Ca2 Ge2 Se1 Te3 (space group Pm) | DFT-r2SCAN | average high-frequency dielectric constant 11.26 | n_avg (long-wavelength limit, mean over directions) 3.356
Au1 La1 O2 (space group P6₃/mmc) | DFT-r2SCAN (remark: doubtful) | average high-frequency dielectric constant 7.143 | n_avg (long-wavelength limit, mean over directions) 2.673